Calculated properties

Crystal; Symmetry; Case; measured; Functional; Remark; Result
Sc₄Pd₂AuAg; R3̄m, no. 166; neutral Pd-on-Au antisite defect, 32-atom cell, chemical potentials of the pure elements; -; SevenNet-0 (machine-learned potential); -; energy of formation -0.2 eV
tetragonal silver indium disulfide; -; Ag-site vanadium, 25% V substitution; -; r2SCAN; -; "cell length a 5.949 Å; lattice parameter c 11.11 Å; average distance from the dopant site to its 4 nearest neighbors 2.419 Å; volume change per atom -0.168 %"
CoAl6Si2; P-62m; -; -; HSE06; -; bulk modulus K 109 GPa
SiO2; Cmc21; S substituting for O (site 5 of 5), 6.25% S; undoped SiO2 (phase not stated): band gap 9.0 eV (300 K); PBEsol; -; "calculated largest spacing between adjacent energy levels near the Fermi level 4.692 eV; calculated energy of the lowest unoccupied state relative to the highest occupied state 4.692 eV"
MoVPt₂Se₈; P2, no. 3; 2D sheet, number of layers: 1; -; rVV10; -; formation energy from the elements -0.3 eV per atom
Y5Ge6; Cmmm; Si substituting for Ge (9-fold site), 1 in 18; -; PBEsol; -; substitutional energy 0.1 eV
Pb₂CdSSe₂; Imm2, no. 44; -; -; HSE06; doubtful; direction-averaged hole mass mh (harmonic mean) 0.302 m_e
BaAl₂Ga₂O₇; P6₃/m, no. 176; -; -; HISS; -; electron effective mass 0.42 m_e
Ca₂MgO₃; P3̄m1, no. 164; (112̄0) facet, t_film = 6.5 Å; -; r²SCAN+D3(BJ); -; E_vac − E_CBM 1.2 eV
Zr₄HfTaMo₂C₈; C2/m, no. 12; -; -; r2SCAN; -; "mean separation ⟨d⟩ between tantalum and its 6 closest neighbors 2.240 Å; mean separation ⟨d⟩ between hafnium and its 6 closest neighbors 2.272 Å"
TiMo₃Ga₂C₂; P3m1, no. 156; (112̄0) facet, t_film = 6.1 Å; -; r2SCAN; -; work function Φ 3.8 eV
Heusler CeCu₂In; -; (110) facet, t_film = 9.4 Å; bulk CeCu2In (cubic Heusler type, Fm-3m): band gap 0 eV (a metal, no gap); BEEF-vdW; -; calculated bandgap energy 0.0 eV
brookite TiO2; Pbca; (010) surface, 9.2 Å film; TiO2 (phase not stated): ionisation energy 7.3 eV; PBEsol; -; IP 7.9 eV
VCo₇; P6̄m2, no. 187; -; -; r2SCAN; doubtful; "density of states N(E) averaged over approximately EF ± 0.4 eV 0.826 states/eV per atom; spin polarization around the Fermi energy -62.22 %; largest atomic spin magnetic moment 1.899 μB"
Ag₂InGaTe₄; I4̄2m, no. 121; (100) facet, t_film = 9.4 Å; -; HSE06; -; γ_surf 0.5 J m-2
ScZrCu4Ga2; P-6m2; -; -; PET-MAD-S 1.6 (machine-learned potential); without LO-TO splitting; highest-frequency Γ mode without LO–TO splitting 241 cm⁻¹